* Zn₂PaPuO₈ in Cmmm, No. 65: r2SCAN average volume per atom 12.8 Å^3/atom
* ZnMnP₂O₇ in P1̄, No. 2: r2SCAN+U average Bader volume of Zn 9.1 Å³, average Bader volume of Mn 10.7 Å³, average Bader volume of P 2.7 Å³, average Bader volume of O 13.8 Å³
* NiSnPoO in P4/nmm, No. 129: r2SCAN+rVV10 N(EF) with SOC 0.42 per eV per atom
* Cs₂RbSmF₆ in P2₁/c, No. 14: r2SCAN average volume per atom 23.1 Å^3/atom
* NaHg2OsO4 in I-4m2: HSE06 calculated energy band gap 1.44 eV
* Sc₄AlN₂S in P6̄m2, No. 187: r2SCAN wavelength of the reflectance dip 620 nm, dip reflectance 39 %
* V2N in Pbcn: r2SCAN principal EFG component Vzz at the V site -2.79 ×10²¹ V/m², η of the EFG at V 0.36, magnitude of CQ(V) 3.51 MHz, highest V NQR frequency 0.741 MHz, principal EFG component Vzz at the N site -0.19 ×10²¹ V/m², η of the EFG at N 0.62
* Ca₅NbN₅ in Pbcm, No. 57: r2SCAN shortest Nb–N distance 1.93 angstrom, shortest Ca–N distance 2.38 angstrom
* Ga₂GeV₁₂S₂₄ in Imm2, No. 44: r2SCAN electron density-of-states effective mass 1.9 m0, effective density of states for electrons at room temperature 6.4e+19 cm⁻³, energy difference from the first conduction band to the next with the same spin 0.01 eV, separation between the spin-up and spin-down conduction band minima 0.27 eV, hole eff. mass 4.3 m0, hole density-of-states effective mass 3.1 m0
* FePt9In2 in P4/mmm: r2SCAN magnetic moment 0.44 μB/atom
* TaV2Fe3 in P4/mmm: r2SCAN bare conduction-electron plasma energy Ep 4.37 eV, minimum unscreened ħω_p over polarizations 3.09 eV, ħω of the lowest plasmon 16.65 eV, total solar absorptance of an opaque surface 40 %, luminous transmittance T_lum for a 10 nm thin film 24 %, hyperbolic spectral bandwidth Δ(ħω) 0.00 eV
* YIr₆Si₄ in P6̄m2, No. 187: r2SCAN reflectance at 450 nm 44 %, reflectance at 550 nm 48 %, reflectance at 633 nm 50 %, reflectance at 650 nm 50 %
* LaMg5Pd2 in Immm: r2SCAN ε′(633 nm) -14, ε2 at 633 nm 11
* Er₂Al₃Si₂ in C2/m, No. 12: r2SCAN (remark: metallic, and in good metals electrons carry most of the heat) bulk/shear modulus ratio 1.31, longitudinal speed of sound 5.67 km s⁻¹, transverse speed of sound 3.49 km s⁻¹, Debye-averaged speed of sound 3.85 km s⁻¹, T_Debye 433 K, theoretical minimum κL 1.0 W/m-K
* Ba₂IrPtZn₆ in Fm3̄m, No. 225, 193Ir Mössbauer spectrum: r2SCAN Ir isomer shift relative to Ir metal 0.48 mm/s, quadrupolar splitting for Ir 0.00 mm/s
* LiGaSi₂O₆ clinopyroxene in C2/c, No. 15: r2SCAN shifted to the HSE06 gap b-axis refractive index at 589 nm 1.68, n (λ = 589 nm, E nearly ⊥ bc) 1.68, index of refraction at 589 nm for light polarized 7° from the c-axis 1.69
* RbLiPbF6 in P-31c: r2SCAN electron effective mass m* 1.30 m0
* Sr₈Ga₂O in C2/m, No. 12: r2SCAN+rVV10 plasma energy ħω_p 1.31 eV, rms Fermi velocity ⟨v_F²⟩^(1/2) 2.35 ×10⁵ m/s, figure of merit ρ0λ 76.5 ×10⁻¹⁶ Ω m², minimum plasma energy ħω_p 0.60 eV, ωp,max 1.66 eV, resistivity–mean free path product along the best axis 53.7 ×10⁻¹⁶ Ω m²
* silver sulfide bromide (Ag₃SBr) in Cmcm, No. 63: r2SCAN + spin-orbit coupling VB spin splitting 0.00 meV, spin-splitting parameter α of the valence band 0.00 eV Å, spin-splitting energy ΔE (CB) 0.00 meV, coefficient α of the linear-in-k spin splitting in the conduction band 0.00 eV Å
* Ta₄NbMo₃ in Pmmm, No. 47: r2SCAN imaginary part of the interband dielectric function at 3 eV 19, imaginary part of the interband dielectric function at 5 eV 18
* Ac₂NiCoO₆ in R3̄, No. 148: r2SCAN+U effective valence band density of states (300 K) 1.3e+20 cm⁻³, energy offset ΔE to the next same-spin valence band 0.00 eV, absolute VBM↑–VBM↓ separation 0.38 eV
* LiPb2YTe4 in P2/m: r2SCAN+rVV10 heat of formation -0.96 eV atom⁻¹
* BaCuCrS₃ in P2₁/m, No. 11: r2SCAN shifted to the HSE06 gap calculated E_onset − Eg 0.15 eV, photon energy hν at the 10 per micron onset of direct absorption 2.52 eV, α_direct at λ = 589 nm 2.9 per μm, limiting efficiency of a 0.5-micrometre-thick solar cell based on the direct absorption spectrum 25.0 %
* YBiRuO6 in P-31c: r2SCAN spontaneous magnetization 0.20 T, spin polarization ratio at the Fermi level 83 %
* Ba₂Sr₃InAl₅ in P6̄m2, No. 187: r2SCAN average volume per atom 30.6 Å^3/atom
* La₂Ni₂Al in Cmmm, No. 65: r2SCAN plasma energy ħω_p 3.85 eV, rms Fermi velocity ⟨v_F²⟩^(1/2) 4.49 ×10⁵ m/s, figure of merit ρ0λ 15.6 ×10⁻¹⁶ Ω m², minimum plasma energy ħω_p 2.80 eV, ωp,max 4.53 eV, resistivity–mean free path product along the best axis 11.8 ×10⁻¹⁶ Ω m²
* Sr₂ZrPd₃Sb₄ in P4̄m2, No. 115: r2SCAN principal EFG component Vzz at the Sr site 1.26 ×10²¹ V/m², η of the EFG at Sr 0.58, magnitude of CQ(Sr) 9.28 MHz, highest Sr NQR frequency 1.50 MHz, principal EFG component Vzz at the Zr site 1.95 ×10²¹ V/m², η of the EFG at Zr 0.00
* AmRe₃O₁₂ in P6₃/m, No. 176: r2SCAN energy above the convex hull 0.0 meV per atom, crystal binding energy relative to isolated atoms 5.74 eV atom⁻¹, mass per unit volume 5.86 g/cc, ΔEf with SOC -2.046 eV atom⁻¹
* RbTlGeS₃ in C2/m, No. 12: r2SCAN+rVV10 electron density-of-states effective mass 1.7 m0, effective density of states for electrons at room temperature 5.4e+19 cm⁻³, spacing of the two lowest CBs 0.91 eV, hole eff. mass 1.2 m0, hole density-of-states effective mass 2.7 m0, effective valence band density of states (300 K) 1.1e+20 cm⁻³
* Hf₂ON₂ in P1, No. 1: r2SCAN effective mass of electrons at an angle of 12° to [101̄] 0.67 m0, electron effective mass m* along a direction tilted 13° from the reciprocal axis b* 0.72 m0, effective mass of electrons at an angle of 5° to [101] 0.80 m0
* Sc₃Mo in Pnma, No. 62: r2SCAN hyperbolic spectral bandwidth Δ(ħω) 0.00 eV, average imaginary part of the interband relative permittivity (800–2500 nm) 44
* AsP₂BrO₈ in C2/m, No. 12: HSE06 calculated Eg^dir 3.02 eV, calculated energy gap including spin-orbit interaction 2.97 eV